First-principles data

| Formula | Space group | System | Theory | Surface energy of the lowest termination of (001) at the N-rich limit [J/m²] | Work function of the lowest termination of (001) at the N-rich limit [eV] |
|---|---|---|---|---|---|
| hexagonal N6TaW3 | P6_3/mcm | face: (0 0 1), rich: N | r2SCAN | 2.45 | 3.71 |